Computed values

Formula, Space group, Case, Theory, Remark, Result
orthorhombic BaLa2NiO5 (barium lanthanum nickel oxide), Immm, "(011) face, a half-occupied layer of Ba termination above O", r²SCAN+U, -, Δz of surface Ba (positive away from the slab center) -0.42 Å
antiperovskite Yb3SnO, Pm-3m, "(110) surface, ending in half a plane of YbSnO over 2 Yb", r²SCAN, -, Δz of surface Yb (positive away from the slab center) 0.26 Å; Δz of surface Sn (positive away from the slab center) -0.15 Å; Δz of surface O (positive away from the slab center) -0.28 Å
Mg2CdS3, Fdd2, "(100) surface, ending in Mg2CdS3 over Mg2CdS3", r²SCAN, -, Δz of surface S (positive away from the slab center) 0.11 Å; Δz of surface Mg (positive away from the slab center) -0.37 Å; Δz of surface Cd (positive away from the slab center) -0.41 Å
Zn3Mo2O9, P21/m, "(001) surface, ending in O over O and Mo", r²SCAN, -, Δz of surface O (positive away from the slab center) -0.10 Å
NaZn13-type LaCu13 (110), -, a half-occupied layer of LaCu termination above Cu, r²SCAN, -, Δz of surface La (positive away from the slab center) -0.41 Å; Δz of surface Cu (positive away from the slab center) 0.00 Å
trigonal K2Hg7 intermetallic, P-3m1, "(10-10) face, Hg termination above K", r²SCAN, -, Δz of surface Hg (positive away from the slab center) -0.18 Å
pabstite (BaSnSi3O9), -, "(11-20) face, a half-occupied layer of Si2O4 termination above O", r²SCAN, -, Δz of surface O (positive away from the slab center) -0.05 Å; Δz of surface Si (positive away from the slab center) -0.70 Å
monoclinic Pb2UTeO8 (100), P2_1/c, a half-occupied layer of Pb termination above 2 O, r²SCAN, -, Δz of surface Pb (positive away from the slab center) -0.38 Å
D019 Mn3Ga (0001), -, Mn3Ga termination above Mn3Ga, r²SCAN, -, Δz of surface Mn (positive away from the slab center) 0.04 Å; Δz of surface Ga (positive away from the slab center) 0.09 Å
Sc4Ni2IrCu, R-3m, "(10-11) surface, ending in half a plane of Cu over Sc", r²SCAN, -, Δz of surface Cu (positive away from the slab center) -0.20 Å
trigonal Rb2PdC2 (rubidium palladium carbide), P-3m1, "(10-10) face, Rb termination above PdC2", r²SCAN, -, Δz of surface Rb (positive away from the slab center) -0.11 Å
tetragonal SrMgAsF (100), P4/nmm, SrMgAsF termination above SrMgAsF, r²SCAN, -, Δz of surface Sr (positive away from the slab center) -0.35 Å; Δz of surface Mg (positive away from the slab center) 0.08 Å; Δz of surface As (positive away from the slab center) 0.01 Å; Δz of surface F (positive away from the slab center) -0.21 Å
Y2CS, R-3m, "(01-12) surface, ending in Y over CS", r²SCAN, "The ionisation energy lies outside the usual range, so it may be wrong", Δz of surface Y (positive away from the slab center) -0.31 Å
Sn5Se6, C2/m, "(001) surface, ending in half a plane of Sn over Se", r²SCAN+rVV10, -, Δz of surface Sn (positive away from the slab center) -0.19 Å
Sr2NF, Fd-3m, "(210) surface, ending in Sr over Sr2N2F2", r²SCAN, -, Δz of surface Sr (positive away from the slab center) -0.07 Å
hexagonal EuZnGe (europium zinc germanide), P6_3/mmc, "(0001) face, a half-occupied layer of Eu termination above ZnGe", r²SCAN, -, Δz of surface Eu (positive away from the slab center) -0.31 Å
BaCaAg2Sb2, P-3m1, "(10-10) surface, ending in AgSb over BaCa", r²SCAN+rVV10, -, Δz of surface Ag (positive away from the slab center) -0.28 Å; Δz of surface Sb (positive away from the slab center) 0.02 Å
Nb2RuPtSn2, I-42d, "(101) surface, ending in half a plane of NbSn over Pt, NbSn and Ru", r²SCAN, -, Δz of surface Nb (positive away from the slab center) -0.23 Å; Δz of surface Sn (positive away from the slab center) 0.03 Å
Sr3V2O3S4, P63, "(12-30) surface, ending in Sr (out of Sr2O) over O, S, O (out of OS), S (out of OS), VS, SrO (out of Sr2O) and S", r²SCAN, -, Δz of surface Sr (positive away from the slab center) -0.33 Å
Ba5In2Al2IrO13Cl, P63/mmc, "(0001) surface, ending in half a plane of BaOCl over Al", r²SCAN, -, Δz of surface Ba (positive away from the slab center) -0.24 Å; Δz of surface O (positive away from the slab center) -0.31 Å; Δz of surface Cl (positive away from the slab center) 0.34 Å
tetragonal Mg2ZnIn intermetallic, P4/mmm, "(100) face, a half-occupied layer of ZnIn termination above 2 Mg", r²SCAN, -, Δz of surface Zn (positive away from the slab center) -0.26 Å; Δz of surface In (positive away from the slab center) 0.01 Å
tetragonal YRh4ZnIn2 intermetallic, P4/mmm, "(101) face, a half-occupied layer of YZn termination above Rh", r²SCAN, -, Δz of surface Zn (positive away from the slab center) -0.35 Å; Δz of surface Y (positive away from the slab center) -0.06 Å
orthorhombic Ba5In4Te4S7 (010), Imm2, Te termination above In, r²SCAN+rVV10, -, Δz of surface Te (positive away from the slab center) 0.03 Å
orthorhombic Sm(SeO3)Cl (010), Pnma, O termination above SmSeOCl, r²SCAN, -, Δz of surface O (positive away from the slab center) 0.01 Å